{"formula": "intermetallic RhCo₄Ga₅", "sg": "P4/mmm, #123", "case": "neutral missing Co atom (next to 6 Co and 8 Ga), 40-atom host supercell", "xc": "r2SCAN meta-GGA", "average displacement of first-nearest-neighbor atoms away from the defect site [Å]": -0.018, "maximum host-atom displacement [Å]": 0.042}
{"formula": "intermetallic Ti₂Ag₃", "sg": "P4/nmm, #129", "xc": "r2SCAN meta-GGA", "mean atomic volume [Å³ per atom]": 16.9}
{"formula": "Sc3MnNi2", "sg": "P4/mmm", "case": "(110) surface, 4.4 Å film", "xc": "MACE-MPA-0 (machine-learned potential)", "surface energy per unit area [J/m2]": 1.09}
{"formula": "H4CuBO4Cl", "sg": "P4/n", "xc": "PBEsol+SOC", "largest atomic spin magnetic moment [Bohr magnetons]": 0.659, "maximum magnitude of the site-projected orbital moment [Bohr magnetons]": 0.120}
{"formula": "intermetallic BaPt₄In₆", "sg": "I4̄2m, #121", "xc": "HISS", "mean density of states in a window of roughly ±0.4 eV centred on E_F [states/eV per atom]": 0.282}
{"formula": "Nb₅BSi₃", "sg": "P6₃/mcm, #193", "xc": "r2SCAN meta-GGA", "mean density of states in a window of roughly ±0.4 eV centred on E_F [states/eV per atom]": 0.429}
{"formula": "BaHAt(100) surface", "sg": "P4/nmm, #129", "case": "d_slab = 7.1 Å", "xc": "HSE06 hybrid DFT", "surface energy per unit area [J/m2]": 0.33}
{"formula": "Sc₅SiSe₄(100) surface", "sg": "I4/m, #87", "case": "d_slab = 4.3 Å", "xc": "DFT (PBEsol)", "surface energy per unit area [J/m2]": 1.00}
{"formula": "ordered AlAs₀.₅P₀.₅", "sg": "P4/mmm, #123", "xc": "DFT-LDA", "remark": "doubtful: the cell and its end members may not have kept one structure", "excess enthalpy over a mechanical mixture of Fm3̄m AlAs and Fm3̄m AlP [meV/atom]": 18.84}
{"formula": "Sc4CdZnO8", "sg": "F-43m", "case": "neutral Cd-on-Sc antisite, 28-atom cell", "xc": "AM05+U", "remark": "doubtful: the moment doesn't fit the electron count, so bands are partly filled on this k-mesh", "total spin magnetic moment of the cell [Bohr magnetons]": 0.828, "largest atomic spin magnetic moment [Bohr magnetons]": 0.135}
{"formula": "lanthanum palladium oxide (La₂PdO₂)", "sg": "I4/mmm, #139", "case": "(100) facet, d_slab = 9.9 Å", "xc": "DFT (PBEsol)", "E_vac − E_F [eV]": 2.71}
{"formula": "CaAu5Al", "sg": "I-4m2", "xc": "SCAN+rVV10", "mean density of states in a window of roughly ±0.4 eV centred on E_F [states/eV per atom]": 0.320}
{"formula": "MgCd2SeTe2", "sg": "P1", "case": "Sb substituting for Se (next to 2 Cd and 2 Mg), 1 in 6", "xc": "DFT (PBEsol)", "substitution energy [eV]": 2.40}
{"formula": "intermetallic Y₃Rh₂AgIn₃", "sg": "P31m, #157", "xc": "N12", "mean density of states in a window of roughly ±0.4 eV centred on E_F [states/eV per atom]": 0.631}
{"formula": "gallium aluminum phosphide (GaAl₂P₃)", "sg": "P3m1, #156", "case": "B-for-Ga substitution (site 2 of 2), 1 in every 8 substituted", "xc": "DD-r²SCANH", "calculated largest gap near E_F [eV]": 2.207, "calculated energy of the lowest unoccupied state relative to the highest occupied state [eV]": 2.207}
{"formula": "bcc iron", "sg": "Im3̄m, #229", "measured": "ordered moment = 2.2 μB (bcc, for Fe, 0 K, neutron diffraction)", "xc": "r2SCAN meta-GGA", "mean density of states in a window of roughly ±0.4 eV centred on E_F [states/eV per atom]": 0.777, "degree of spin polarisation around E_F [%]": -64.77, "largest atomic spin magnetic moment [Bohr magnetons]": 2.714}
{"formula": "scandium palladium silver oxide (Sc₃PdAg₃O₈)", "sg": "C2/m, #12", "case": "Cd-for-Ag substitution (site 2 of 2), 1 in every 6 substituted", "xc": "AK13", "remark": "doubtful: the cells may differ in a second way, such as a distortion that only some of them made, so their differences needn't come from the stated change", "calculated largest gap near E_F [eV]": 0.940}
{"formula": "calcium rhodium arsenide (CaRh₆As₄)", "sg": "P6̄m2, #187", "case": "Si-for-As substitution (9-fold site), 1 in every 12 substituted", "xc": "r2SCAN meta-GGA", "mean density of states in a window of roughly ±0.4 eV centred on E_F [states/eV per atom]": 0.441}
{"formula": "yttrium palladium germanide (Y₂PdGe)", "sg": "Amm2, #38", "case": "(010) facet, d_slab = 3.9 Å", "xc": "HSE06 hybrid DFT", "calculated minimum vertical band gap [eV]": 0.506}
{"formula": "Zr₃NO(0001) surface", "sg": "R3̄, #148", "case": "d_slab = 5.2 Å", "xc": "SOGGA", "mean density of states in a window of roughly ±0.2 eV centred on E_F [states/eV per atom]": 0.806}
{"formula": "ordered Si₀.₅Ge₀.₃₇₅Sn₀.₁₂₅", "sg": "Amm2, #38", "case": "neutral antisite Si on the Sn sublattice, 32-atom host supercell", "xc": "HSE06 hybrid DFT", "calculated largest gap near E_F [eV]": 0.719, "calculated energy of the lowest unoccupied state relative to the highest occupied state [eV]": 0.719}
{"formula": "aluminum antimonide (AlSb)", "case": "Cr-for-Al substitution, 1 in every 16 substituted", "xc": "DFT-LDA", "remark": "doubtful", "substitution energy [eV]": 2.56}
{"formula": "ScHf3Pt2", "case": "(110) film, about 8 Å thick (on the ordered crystal's own axes)", "xc": "HSE06 hybrid DFT", "mean density of states in a window of roughly ±0.2 eV centred on E_F [states/eV per atom]": 0.529}
{"formula": "PtPS", "sg": "P2₁3, #198", "xc": "r2SCAN meta-GGA", "mean density of states in a window of roughly ±0.4 eV centred on E_F [states/eV per atom]": 0.467}
{"formula": "Ti4AgIn3", "sg": "I4/mmm", "case": "neutral Ag vacancy, 32-atom cell, from the pure elements", "xc": "PET-OMat-S (machine-learned potential)", "energy of formation [eV]": 1.55}
{"formula": "Ti₂Fe₂IrRhAl₂", "sg": "P4̄m2, #115", "case": "neutral antisite Ti on the Rh sublattice, 32-atom supercell, elemental reference states", "xc": "DFT (PBEsol)", "energy of formation [eV]": 2.50}
{"formula": "fcc neptunium dihydride(111) surface", "case": "d_slab = 14.8 Å", "xc": "DFT (PBEsol)", "remark": "not the ground state", "net spin moment [μ_B/atom]": 1.32}
{"formula": "CoPtNi2Si5", "sg": "P3m1", "case": "(11-20) surface, 5.6 Å film", "xc": "DFT (PBEsol)", "E_vac − E_F [eV]": 4.83}
{"formula": "intermetallic Y₃PdAg₂", "sg": "P3̄m1, #164", "case": "Pt-for-Pd substitution, 1 in every 6 substituted", "xc": "optPBE-vdW", "remark": "doubtful: it includes the strain energy of another functional's geometry", "substitution energy [eV]": -0.87}
{"formula": "cesium rubidium indium oxide (CsRbIn₂O₂)", "sg": "Cm, #8", "case": "(010) facet, d_slab = 7.1 Å", "xc": "DFT-LDA", "remark": "doubtful: the cells may differ in a second way, such as a distortion that only some of them made, so their differences needn't come from the stated change", "ionization potential [eV]": 3.38}
{"formula": "barium indium gallium germanide (BaInGa₂Ge)", "sg": "C2, #5", "xc": "r²SCAN+SOC", "mean density of states in a window of roughly ±0.4 eV centred on E_F [states/eV per atom]": 0.312}
{"formula": "Mg3SnSTe3", "sg": "Cm", "xc": "DFT (PBEsol)", "mean atomic volume [Å³ per atom]": 25.0}